Compound, Symmetry, System, Theory, Result
SrZrAu₂, #123, at the lattice parameters of SrZrPd₂, HSE06, density of electronic states g(E) within roughly 0.2 eV on either side of the Fermi level 0.666 states/eV per atom
Zr2TiSe3Te3, P3m1, -, HSE06, density of electronic states g(E) within roughly 0.2 eV on either side of the Fermi level 0.164 states/eV per atom
Sn₂SSe₂Te, #156, -, r2SCAN+rVV10, density of electronic states g(E) within roughly 0.2 eV on either side of the Fermi level 0.182 states/eV per atom
GaSn, P-6m2, -, PBEsol, density of electronic states g(E) within roughly 0.2 eV on either side of the Fermi level 0.493 states/eV per atom; direction-averaged Drude plasma frequency 10.72 eV; in-plane Drude plasma frequency 10.66 eV; Drude plasma energy ħω_p along the c axis 10.83 eV; (ρλ)_avg over directions 6.105 10⁻¹⁶ Ω m²; product of resistivity and electron mean free path in the ab plane 6.222 10⁻¹⁶ Ω m²
LaCuZnAl₂, #119, at the lattice parameters of LaAuZnAl₂, BLYP, density of electronic states g(E) within roughly 0.2 eV on either side of the Fermi level 0.495 states/eV per atom
FeAg₂Cu, #123, -, r2SCAN+SOC, density of electronic states g(E) within roughly 0.2 eV on either side of the Fermi level 0.550 states/eV per atom; largest local magnetic moment (spin contribution) 3.156 μB; highest atom-resolved orbital moment m_L in absolute value 0.059 μB
Mg₂HfZrAu₄, #123, -, HSE06, density of electronic states g(E) within roughly 0.2 eV on either side of the Fermi level 0.420 states/eV per atom
Ba₂CoAuN, #123, -, PBEsol, density of electronic states g(E) within roughly 0.2 eV on either side of the Fermi level 0.455 states/eV per atom